Q: What does PBEsol+D3 give for MgCdZn2O4 [Amm2] (+2.4% biaxial strain in the (001) plane)?
A: The mean electron effective mass is 0.18 electron masses.

Task: estimate the PBE result for WMoO6 [P2_1] (remark: doubtful).
Answer: mean electron effective mass 0.44 electron masses